Calculated properties

With SevenNet-l3i5 (machine-learned potential), we obtain for tetragonal Mg₂LaZn₄ (I4/mmm) a heat of formation of -0.26 eV atom⁻¹.

With mBEEF, we obtain for F_S (site 1 of 2) in rhombohedral TaS₂ (R3̄m) (on 1 of 16 sublattice sites) a D(E) averaged from about 0.4 eV below to about 0.4 eV above E_F of 0.459 states/eV per atom.